[r2SCAN] TiAl3-type VPt3: maximum sphere-projected spin moment = 1.36 μ_B [experiment: VPt3 (phase not stated): ordered moment 1 μB (for V, 1.7 K, atomically ordered)]
[r2SCAN+rVV10] Y8SiTe3S3 (space group R-3m): reflectivity (450 nm) = 28 %, reflectivity (550 nm) = 35 %, reflectivity (633 nm) = 40 %, reflectivity (650 nm) = 41 %
[r2SCAN] orthorhombic La2PtCu5 (space group Cmcm): D(EF) = 0.50 per eV per atom
[r2SCAN] hexagonal PaOsSn (space group P-62m): L* value = 78, CIE 1976 a* coordinate = -1, b* = -1, chroma C* = 2